Calculated properties

At the r²SCAN+rVV10 level, the reaction Ga(CH3)3(g) → Ga(CH3)2* + CH3* (dissociative adsorption) at the two atoms of one dimer (bare Ge and bare Ge) on hydrogen-passivated (2×1) reconstruction of the germanium (001) surface, outside the reaction site (A = 2.56 nm² per surface cell) shows a product-state bond length of the newly formed Ga–Ge bond of 2.43 Å and a product-state bond length of the newly formed C–Ge bond of 1.97 Å.